## wurtzite beryllium monoxide in P6₃mc, vacant O site complexed with H in an interstitial position, charge +1, C3v symmetry
HSE06 at r2SCAN's lattice results
remark: the H fills the vacancy
average distance between the defect H atom and 3 neighboring Be atoms: 1.782 Å